First-principles data

Calculations on Pd5Sc6 (Immm) with r2SCAN yield a shear modulus G of 35 GPa and an elastic modulus (E) of 93 GPa.

With r2SCAN, we obtain for SrMg4Sn2 (P42/mnm) a shear modulus G of 24 GPa and an elastic modulus (E) of 61 GPa.

Calculations on BaPbB2O6 (R-3) with r2SCAN yield a shear modulus G of 35 GPa and an elastic modulus (E) of 93 GPa.

With r2SCAN, we obtain for Ni3Sc2 (Cmce) a shear modulus G of 36 GPa and an elastic modulus (E) of 100 GPa.

With r2SCAN, we obtain for Bi3Gd2Ca3 (P63/mcm) a shear modulus G of 24 GPa and an elastic modulus (E) of 61 GPa.

Calculations on Bi5O2S5 (C2/m) with r2SCAN yield a shear modulus G of 17 GPa and an elastic modulus (E) of 46 GPa.

Calculations on Heusler GaMnRu2 with r2SCAN yield a shear modulus G of 132 GPa and an elastic modulus (E) of 332 GPa.

Calculations on ScCr(BO3)2 (R-3) with r2SCAN+U yield a shear modulus G of 101 GPa and an elastic modulus (E) of 257 GPa.

With r2SCAN, we obtain for InMg2CuS4 (I-42m) a shear modulus G of 23 GPa and an elastic modulus (E) of 62 GPa.

With r2SCAN, we obtain for Al2Ir6B (Fm-3m) a shear modulus G of 137 GPa and an elastic modulus (E) of 356 GPa.

Calculations on ZnHfO3 (R-3c) with r2SCAN yield a shear modulus G of 90 GPa and an elastic modulus (E) of 234 GPa.

With r2SCAN, we obtain for GaTa3Si (Cmmm) a shear modulus G of 127 GPa and an elastic modulus (E) of 318 GPa.

Calculations on MgCu2-type Al2Gd with r2SCAN yield a shear modulus G of 69 GPa and an elastic modulus (E) of 161 GPa.

Calculations on AlGe (P-1) with r2SCAN yield a shear modulus G of 44 GPa and an elastic modulus (E) of 107 GPa.

Calculations on HfTi2O6 (C2/m) with r2SCAN yield a shear modulus G of 78 GPa and an elastic modulus (E) of 203 GPa.

Calculations on Tb3Ni13B2 (P6/mmm) with r2SCAN+rVV10 yield a shear modulus G of 86 GPa and an elastic modulus (E) of 222 GPa.

Calculations on Co4Ir5 (Immm) with r2SCAN yield a shear modulus G of 137 GPa and an elastic modulus (E) of 354 GPa.

Calculations on ilmenite-type MgGeO3 with r2SCAN+rVV10 yield a shear modulus G of 110 GPa and an elastic modulus (E) of 277 GPa.

Calculations on Gd2O2Te (I4/mmm) with r2SCAN yield a shear modulus G of 41 GPa and an elastic modulus (E) of 106 GPa.

Calculations on V3BO6 (Pnma) with r2SCAN yield a shear modulus G of 110 GPa and an elastic modulus (E) of 280 GPa.

With r2SCAN+rVV10, we obtain for GaMgCuTe3 (Cm) a shear modulus G of 20 GPa and an elastic modulus (E) of 53 GPa.

With r2SCAN+rVV10, we obtain for Li3SbO4 (P2/c) a shear modulus G of 67 GPa and an elastic modulus (E) of 164 GPa.

Calculations on NiAs-type AlP with r2SCAN yield a shear modulus G of 56 GPa and an elastic modulus (E) of 145 GPa.

With r2SCAN, we obtain for LaAl (Cmcm) a shear modulus G of 36 GPa and an elastic modulus (E) of 88 GPa.

With r2SCAN, we obtain for InCoF6 (R-3) a shear modulus G of 29 GPa and an elastic modulus (E) of 65 GPa.

With r2SCAN, we obtain for Sc7Si2Te2 (Imm2) a shear modulus G of 43 GPa and an elastic modulus (E) of 109 GPa.

With r2SCAN, we obtain for Th2Zn17-type Al2Fe15Sm2 a shear modulus G of 63 GPa and an elastic modulus (E) of 162 GPa.

Calculations on γ-Y2Si2O7 (P21/c) with r2SCAN yield a shear modulus G of 66 GPa and an elastic modulus (E) of 172 GPa. Measurements on it find a shear modulus of 61 GPa (γ, ceramic) and a Young's modulus of 155 GPa (γ, ceramic).

Calculations on MnTlF4 (C2/c) with r2SCAN+U yield a shear modulus G of 16 GPa and an elastic modulus (E) of 42 GPa.

With r2SCAN+U, we obtain for MoHf2O6 (P-1) a shear modulus G of 115 GPa and an elastic modulus (E) of 297 GPa.

Calculations on GeSi3 (P-4m2) with r2SCAN yield a shear modulus G of 66 GPa and an elastic modulus (E) of 160 GPa.

With r2SCAN+rVV10, we obtain for Cu6Pd12Sb (R-3) a shear modulus G of 47 GPa and an elastic modulus (E) of 129 GPa.